rev-vdW-DF2 predicts that the reaction ZrCpCl2* → ZrCl2* + (Cp)* on Si-terminated ZrSi2(021) (axes c < a < b) (remark: close to its periodic image, so may depend on the cell's size; the barrier may be too low, as DFT didn't follow the whole path; a much lower path may exist) has a breaking Zr-C bond distance at the TS of 3.27 Å, an abs(ν_imag) at the TS, rigid slab of 28 cm-1, a net Bader charge of the adsorbate at the transition state of -0.15 e and a ΔE_ZPE‡ for the forward reaction of -0.06 eV.